Computed values

We ran r2SCAN on r2SCAN+rVV10 geometries on an unsupported (011) nanosheet comprising 12 cationic layers of orthorhombic Pca21-Hf<sub>0.5</sub>Zr<sub>0.5</sub>O<sub>2</sub> (polar axis: c, ordering: alternate Hf and Zr planes, cell area: 37 Å², adsorbed per face: 3 H<sub>2</sub>O/cell, positive-to-negative face transfer: 1 H⁺/cell) (remark: not checked against measurements; the bare film is only metastable) and found that its H<sub>2</sub>O adsorption energy per cell relative to the bare film (negative = favorable) is -10.174 eV.

We ran r2SCAN+rVV10 on a Pbcn ZrO<sub>2</sub> (100) slab in vacuum (6 cation layers) (orientation given for a 5.0 × 5.6 × 5.2 Å bulk cell, each surface carrying 1 adsorbed H<sub>2</sub>O per 29 Å²) (remark: this method missed its lab check; the Pbcn crystal isn't quite a minimum; the bare film is only metastable) and found that its ΔE per adsorbed H<sub>2</sub>O with respect to the clean film (negative when adsorption is favored) is -2.370 eV.

We ran one-shot HSE06 on r2SCAN+rVV10 orbitals and geometries on an unsupported (111) nanosheet comprising 5 cationic layers of orthorhombic Pca21-HfO<sub>2</sub> (polar axis [001], O → N on the + face and O → F on the − face, 1 each per 45 Å²) (remark: not checked against measurements) and found that its energy change from the bare film (per pair of charges put on the faces, taking up HF and NH3 and giving off H2O, negative if favorable) is -0.103 eV and its ΔIP vs. bare film (bulk VBM reference, mean of both surfaces) is -0.28 eV.